DFT results

Task: estimate the DFT (r2SCAN) result for Ti₄Sr₃BaO₁₂ (space group No. 107).
Answer: (∂Eg/∂T)_V at room temperature 0.23 meV/K, fixed-lattice el-ph contribution to ΔEg(ZPR) -347 meV and electron-phonon renormalization of the band gap at room temperature (fixed lattice) -274 meV

Q: What does DFT (r2SCAN) give for niningerite (MgS)?
A: The temperature derivative of the energy gap at room temperature is -0.49 meV/K, the ΔEg(ZPR) is -215 meV, the vibrational correction to the energy gap at room temperature including zero-point motion is -294 meV, the change in band gap from 0 to 300 K is -79 meV and the ⟨ε∞⟩ is 4.90.
Experimentally, it has an electronic permittivity of 5.1 (rock salt).

Q: What does DFT (r2SCAN) give for wurtz-stannite CdAg₂SiS₄?
A: The (∂Eg/∂T)_V at room temperature is -0.35 meV/K, the fixed-lattice el-ph contribution to ΔEg(ZPR) is -97 meV and the electron-phonon renormalization of the band gap at room temperature (fixed lattice) is -165 meV.

Task: estimate the DFT (r2SCAN) result for antifluorite Na₂Se.
Answer: (∂Eg/∂T)_V at room temperature -0.78 meV/K, fixed-lattice el-ph contribution to ΔEg(ZPR) -183 meV and electron-phonon renormalization of the band gap at room temperature (fixed lattice) -339 meV